{"compound": "Si7Ge", "space_group": "No. 215", "system": "+2.4% biaxial strain in the (001) plane, other dimensions held", "method": "DFT-PBEsol", "strain energy [meV atom⁻¹]": 14.69, "mean in-plane normal stress in the tension-positive convention [GPa]": 4.598}
{"compound": "Ga2TeSe", "space_group": "No. 187", "system": "+2% uniaxial strain along [11-20]", "method": "PET-OMAD-S+D3(BJ) (machine-learned potential)", "strain energy [meV atom⁻¹]": 2.196, "longitudinal stress in uniaxial tension (+) or compression (−) [GPa]": 1.369}